First-principles data

Compound; System; Functional; Remark; Activation energy of non-dissociative desorption at 250 °C (Arrhenius) [eV]; log10 of the molecular desorption rate constant in s⁻¹ at 150 °C; log10 of the molecular desorption rate constant in s⁻¹ at 250 °C; log10 of the molecular desorption rate constant in s⁻¹ at 350 °C
SiOCH model surface of methylated a-SiO2 (2.8 Si-CH3/nm², 1.4 OH/nm²); "(1,3-cyclohexadiene)(p-cymene)ruthenium adsorbed on a full inhibitor layer of bis(dimethylamino)dimethylsilane (bound by SiMe2(NMe2)2 + H* → SiC4H12N* + C2H7N; 0.7 per nm²), 1.45 nm² cell"; transition-state theory on ωB97M-V//r2SCAN+rVV10; "not checked against measurements; one patch of a glass that a learned potential made; the slab may have a lower form; with estimated vibrations"; 0.87; 8.5; 10.5; 11.9